First-principles data

amorphous In-Ga-Zn-O (In:Ga:Zn = 3:1:2), In atom (neighbours O at 2.11, 2.14, 2.15, 2.27 and 2.53 Å; H at 1.87 Å; nearest metal Zn at 2.95 Å; 1.87 Å from the defect) at an O vacancy holding one H (charge 0; as H on metal; the missing O was bonded to 2 In, 1 Ga and 1 Zn; nearest metals Zn at 1.9 Å, Ga at 2.0 Å, In at 2.1 Å, In at 2.2 Å and Ga at 3.7 Å)
functional: r2SCAN
remark: not checked against measurements; a learned potential made the glass; it may ionize in a larger cell; this method's Ga and In couplings were 30 to 70% too small in two measured radicals; the isotropic part lacks core polarization; this form is never the stable one in HSE06
isotropic hyperfine constant A_iso of ¹¹⁵In: 288 MHz
principal value of A(¹¹⁵In) with the smallest magnitude: 276 MHz
¹¹⁵In hyperfine interaction along the principal axis of second-strongest coupling: 277 MHz
¹¹⁵In hyperfine coupling tensor principal component (largest in magnitude): 312 MHz

gas-phase reaction SiH2Br2 → SiHBr2 + H
functional: ωB97M(2)//PBE0-D3(BJ)
BDE_298: 377.6 kJ/mol